DFT results

With HSE06 (relaxed in HSE06), we obtain for interstitial F in a-InGaZnO$_4$ at a reduced density of 5.24 g/cm³ (remark: a learned potential made the glass; not checked against measurements; a lower hop is often missed; one hop doesn't show how mobile it is) a standard deviation over sites of the lowest single-hop barrier (charge -1, F moves to another place) of 0.49 eV.